| formula | symmetry | case | method | remark | result |
|---|---|---|---|---|---|
| monoclinic ZrO2 | P21/c | C on O's site next to Sc on Zr's site, charge 0, spin 1/2, on the O site with 3 Zr at a mean 2.09 Å, about C1 symmetry, nucleus: Zr with 6 O at 2.11 to 2.29 Å and 1 C at 2.22 Å, 2.22 Å from the atom with the most spin | HSE06 | this charge is never the stable one | ⁹¹Zr nuclear quadrupole coupling constant (NQCC) -35.6 MHz; asymmetry parameter η 0.58; net unpaired spin inside the atomic Voronoi polyhedron 0.015 electrons; local s-channel spin population (PAW-sphere projection) 0.003 electrons; p-orbital spin population in the atom's PAW sphere 0.001 electrons; d contribution to the site's PAW-sphere spin magnetisation 0.006 electrons |
| ZrHfO$_4$ | Pc, #7 | complex formed by an yttrium dopant on a hafnium site and an yttrium dopant on a zirconium site (Y$_\text{Hf}$–Y$_\text{Zr}$), polar orthorhombic phase, Hf and Zr in alternate (001) planes, charge -1, spin 1/2, about C1 symmetry, nucleus: Zr with 7 O at 1.98 to 2.26 Å, 3.09 Å from the atom with the most spin | r2SCAN on HSE06 geometries | this charge is never the stable one | ⁹¹Zr nuclear quadrupole coupling constant (NQCC) 26.1 MHz; net unpaired spin inside the atomic Voronoi polyhedron -0.006 electrons |
| ZrSiO$_4$ | I4$_1$/amd, #141 | oxygen vacancy defect (v$_\text{O}$), charge +1, spin 1/2, about Cs symmetry, nucleus: Zr with 8 O at 2.11 to 2.29 Å, 3.66 Å from the atom with the most spin | r2SCAN on HSE06 geometries | this charge is never the stable one | ⁹¹Zr nuclear quadrupole coupling constant (NQCC) 22.5 MHz; net unpaired spin inside the atomic Voronoi polyhedron 0.011 electrons |